r2SCAN meta-GGA gives Sr3In4Ge4 in Immm a mean Bader charge (Sr) of 1.37 e, a mean Bader charge (In) of -0.03 e and a mean Bader charge (Ge) of -1.00 e.
r²SCAN+rVV10 gives Na2AsTe2 in P212121 a mean Bader charge (Na) of 0.85 e, a mean Bader charge (As) of -0.04 e and a mean Bader charge (Te) of -0.83 e.
r2SCAN meta-GGA predicts that Mn3Co in P4/mmm has a mean Bader charge (Mn) of 0.18 e and a mean Bader charge (Co) of -0.54 e.
r2SCAN meta-GGA gives Zr2Pd2Cu in P4/mbm a mean Bader charge (Zr) of 1.66 e, a mean Bader charge (Pd) of -1.45 e and a mean Bader charge (Cu) of -0.43 e.
r²SCAN+U gives Cr3Ta8O24 in Pmm2 a mean Bader charge (Cr) of 1.87 e, a mean Bader charge (Ta) of 3.00 e and a mean Bader charge (O) of -1.23 e.
r²SCAN+rVV10 predicts that SrLaO2At in P2_1/m has a mean Bader charge (Sr) of 1.56 e, a mean Bader charge (La) of 2.00 e, a mean Bader charge (O) of -1.40 e and a mean Bader charge (At) of -0.77 e.
r2SCAN meta-GGA predicts that Sm2Ru5Ga9 in I4/mmm has a mean Bader charge (Sm) of 1.45 e, a mean Bader charge (Ru) of -0.72 e and a mean Bader charge (Ga) of 0.07 e.
r2SCAN meta-GGA predicts that ZrFeRh4Zn2 in P4/mmm has a mean Bader charge (Zr) of 1.71 e, a mean Bader charge (Fe) of 0.72 e, a mean Bader charge (Rh) of -0.76 e and a mean Bader charge (Zn) of 0.31 e.
r2SCAN meta-GGA predicts that Na4CeO4 in C2/m has a mean Bader charge (Na) of 0.85 e, a mean Bader charge (Ce) of 2.24 e and a mean Bader charge (O) of -1.41 e.
r2SCAN meta-GGA gives SrLaPt8B2 in P6/mmm a mean Bader charge (Sr) of 1.45 e, a mean Bader charge (La) of 1.75 e, a mean Bader charge (Pt) of -0.48 e and a mean Bader charge (B) of 0.31 e.
r²SCAN+rVV10 gives La6TeSe2S3 in C2/m a mean Bader charge (La) of 1.53 e, a mean Bader charge (Te) of -1.38 e, a mean Bader charge (Se) of -1.46 e and a mean Bader charge (S) of -1.63 e.
r²SCAN+rVV10 predicts that K3Al2As3 in P2_1/m has a mean Bader charge (K) of 0.77 e, a mean Bader charge (Al) of 2.00 e and a mean Bader charge (As) of -2.11 e.